Compound; Symmetry; Functional; Remark; Net moment [μB per atom]
CaMnGe; P-62m, hexagonal; DFT (r2SCAN); the magnetic order is undecided; 0.00